Calculations on NiAs-type platinum monobismuthide with GGA-PBEsol yield an electronic density of states near the Fermi level (within about 0.2 eV) of 0.456 states/eV per atom, a mean carrier speed at the Fermi energy of 9.015 10⁵ m/s, a direction-averaged ω_p of 7.175 eV, an in-plane Drude plasma frequency of 7.494 eV, an unscreened plasma frequency along c of 6.492 eV and an orientation-averaged ρλ product of 9.651 10⁻¹⁶ Ω m². With PW91, we obtain for C1 Si9 (No. 8) (under uniaxial strain of -1.2% in the [001] direction) an electronic density of states near the Fermi level (within about 0.2 eV) of 0.033 states/eV per atom. Calculations on Ni2 Pt1 Si4 Zr1 (No. 6) (shear strain of +3% between the [010] and [001] directions) with r²SCAN yield an electronic density of states near the Fermi level (within about 0.2 eV) of 0.370 states/eV per atom, an E_strain of 2.609 meV atom⁻¹ and a τ_shear of 1.885 GPa. With DFT-LDA, we obtain for WSnTe4 (P3m1) (remark: doubtful: the result may have an error that comes from the set-up or the analysis) an electronic density of states near the Fermi level (within about 0.2 eV) of 0.577 states/eV per atom. Calculations on Hf1 Ni2 Si2 (No. 139) with GGA-PBEsol yield an electronic density of states near the Fermi level (within about 0.2 eV) of 0.530 states/eV per atom. Calculations on rocksalt hafnium nitride (under uniaxial strain of -2% in the [001] direction) with GGA-PBE yield an electronic density of states near the Fermi level (within about 0.2 eV) of 0.301 states/eV per atom, a mean carrier speed at the Fermi energy of 10.82 10⁵ m/s and an applied uniaxial stress (σ > 0 for tension) of -12.03 GPa. Calculations on Ag1 Au3 Pd2 (No. 12) (+1% equibiaxial strain in (001), other strain components zero) with vdW-DF2 yield an electronic density of states near the Fermi level (within about 0.2 eV) of 0.370 states/eV per atom, an E_strain of 2.179 meV atom⁻¹ and a ⟨σ_∥⟩ (tension positive) of 1.799 GPa. Calculations on ordered NiSi₀.₂₅Ge₀.₇₅ (No. 6) (under uniaxial strain of +2% in the [010] direction) with r²SCAN yield an electronic density of states near the Fermi level (within about 0.2 eV) of 0.290 states/eV per atom and an applied uniaxial stress (σ > 0 for tension) of 2.083 GPa.